Calculated properties

According to r2SCAN+rVV10, ZrIrSb [F-43m] has a mean atomic volume of 20.9 Å^3/atom.